Computed values

1. MnNi2O4 [Cmmm]: r²SCAN+U, by a search for non-collinear orders total magnetic moment allowing for noncollinear order 0.00 μB per formula unit